{"compound": "rock salt titanium carbide", "space_group": "Fm3̄m", "method": "r2SCAN meta-GGA", "remark": "without LO-TO splitting", "highest-frequency Γ mode without LO–TO splitting [1/cm]": 510}
{"compound": "CuO", "space_group": "P42/mmc", "system": "+3% biaxial strain in the (001) plane", "method": "r2SCAN meta-GGA", "DOS within ~0.2 eV of E_F [states/eV per atom]": 0.524, "average v_F [10⁵ m/s]": 3.172}
{"compound": "CrTiCN", "space_group": "Pm", "method": "r2SCAN meta-GGA", "largest single-site spin moment (m_max) [Bohr magnetons]": 2.456}
{"compound": "Ti₂Ge₂SeS", "space_group": "P4mm", "method": "PET-OMAD-S (machine-learned potential)", "V/N [Å3/atom]": 15.9}